DFT results

* MgZrCu2 (Fm-3m): GGA-PBE net moment 0.00 μB per atom
* LiSrP (P-6m2): HSEsol net moment 0.00 μB per atom